Computed values

CaY (space group R-3m, rhombohedral) by r2SCAN meta-GGA -> states at the Fermi level 0.85 per eV per atom
Pd4InSb (space group Pnma, orthorhombic) by r2SCAN meta-GGA -> calculated band gap 0.00 eV
RbLiLaBr5 (space group C2/c, monoclinic) by r²SCAN+rVV10 -> energy of formation -2.02 eV per atom
ordered Ta0.5Nb0.5Pt7 (space group P4/mmm, tetragonal) by r2SCAN meta-GGA -> plasma frequency 4.59 eV, rms Fermi velocity 4.01 ×10⁵ m/s, resistivity times mean free path 10.6 ×10⁻¹⁶ Ω m², lowest plasma frequency 3.52 eV, highest plasma frequency 5.03 eV, resistivity times mean free path along best axis 9.25 ×10⁻¹⁶ Ω m²
ordered Sr0.5Ca0.5Ga2 (space group Imm2, orthorhombic) by r2SCAN meta-GGA -> shear modulus 37.6 GPa, Young's modulus 90.7 GPa, Poisson ratio 0.21, density 5.06 g/cm³, hydrostatic bulk modulus 51.3 GPa, universal anisotropy index 0.20
Rb2NiRh3F12 (space group R-3m, rhombohedral) by r²SCAN+U -> plasma frequency 0.73 eV, rms Fermi velocity 1.02 ×10⁵ m/s, resistivity times mean free path 108 ×10⁻¹⁶ Ω m², lowest plasma frequency 0.01 eV, highest plasma frequency 0.90 eV, resistivity times mean free path along best axis 71.7 ×10⁻¹⁶ Ω m²
Sr2NH (space group R-3m, rhombohedral) by HSE06 hybrid DFT -> calculated band gap 2.72 eV
Ti4Pt3Cu4 (space group Immm) by r2SCAN meta-GGA -> electrons per atom (filled shells, Ti 3d) 2.9, band centre from the Fermi level (filled shells, Ti 3d) -2.21 eV, electrons per atom (filled shells, Pt 5d) 8.9, band centre from the Fermi level (filled shells, Pt 5d) -4.22 eV, electrons per atom (filled shells, Cu 3d) 9.7, band centre from the Fermi level (filled shells, Cu 3d) -3.32 eV
HfZrMoNi (space group F-43m, cubic) by r2SCAN meta-GGA -> mean Bader basin volume (Hf) 14.8 Å³, mean Bader basin volume (Zr) 14.2 Å³, mean Bader basin volume (Mo) 22.1 Å³, mean Bader basin volume (Ni) 17.3 Å³
Na3SrEu2Sb3 (space group Amm2, orthorhombic) by r²SCAN+rVV10 -> mean Bader basin volume (Na) 10.2 Å³, mean Bader basin volume (Sr) 22.7 Å³, mean Bader basin volume (Eu) 25.4 Å³, mean Bader basin volume (Sb) 57.0 Å³
NiPTe (space group Pmn21) by r2SCAN meta-GGA -> volume 18.1 Å³ per atom
Ba2MgRe2N6 (space group R-3m, rhombohedral) by r2SCAN meta-GGA -> volume 17.6 Å³ per atom
Na2CdSe2 (space group P3m1, trigonal) by r²SCAN+rVV10 -> electron density of states mass 0.14 m_e, effective density of conduction states at 300 K 1.3e+18 per cm³, distance to the next conduction band 3.12 eV, hole mass 0.99 m_e, hole density of states mass 1.2 m_e, effective density of valence states at 300 K 3.1e+19 per cm³
MgCN2 (space group P6_3/mmc, hexagonal) by r2SCAN meta-GGA -> mean Bader basin volume (Mg) 5.0 Å³, mean Bader basin volume (C) 6.0 Å³, mean Bader basin volume (N) 16.2 Å³
YAlSe3 (space group Ama2, orthorhombic) by r²SCAN+rVV10 -> field gradient Vzz (Y) 2.38 ×10²¹ V/m², field gradient's asymmetry (Y) 0.71, field gradient Vzz (Al) 1.28 ×10²¹ V/m², field gradient's asymmetry (Al) 0.57, quadrupole coupling size (Al) 4.54 MHz, highest NQR line (Al) 1.29 MHz
MgV6O5F19 (space group P1, triclinic) by r²SCAN+U+rVV10 -> elastic constant (C45) 0.0 GPa, elastic constant (C46) -0.7 GPa, elastic constant (C56) 1.8 GPa
Rb4Cd3Br10 (space group I4/mmm) by r²SCAN+rVV10 shifted to the HSE06 gap -> refractive index at long wavelengths 1.84, electronic permittivity 3.38, refractive index at 589 nm 1.90, birefringence at long wavelengths 0.003, birefringence at 589 nm 0.003, onset of direct absorption at 1 per μm 2.95 eV
Ir2CrAl (space group P4/mmm, tetragonal) by r2SCAN meta-GGA -> sizes of spin moments (with spin-orbit coupling, Cr) 2.49 μB
ScCo2P2 (space group I4/mmm, tetragonal) by r2SCAN meta-GGA -> volume 12.7 Å³ per atom
NaNdCu2F8 (space group I422) by r2SCAN meta-GGA -> net moment without 4f moments 0.00 μB per formula unit
LiRhGa5 (space group P4/mmm, tetragonal) by r2SCAN meta-GGA -> interband ε2 (0.5 eV) 66, interband ε2 (0.75 eV) 60, interband ε2 (1 eV) 51, interband ε2 (1.25 eV) 36, interband ε2 (1.5 eV) 31, interband ε2 (2 eV) 25
Cs3MnCl7 (space group P4/mbm) by r²SCAN+U+rVV10 shifted to the HSE06 gap -> refractive index at long wavelengths 1.90, electronic permittivity 3.59, refractive index at 589 nm 2.05, birefringence at long wavelengths 0.027, birefringence at 589 nm 0.003, onset of direct absorption at 1 per μm 1.97 eV
RhP3O9 (space group Cc) by r²SCAN shifted to the HSE06 gap -> refractive index at long wavelengths 1.74, electronic permittivity 3.02, refractive index at 589 nm 1.76, birefringence at long wavelengths 0.052, birefringence at 589 nm 0.062, Abbe number 37
C7H14BrNO (space group P-1, triclinic) by r²SCAN+rVV10 -> electron mass (at 11° from the normal to the ac plane) 3.3 m_e, electron mass (at 10° from [101]) 7.0 m_e, electron mass (at 15° from [10−1]) 12 m_e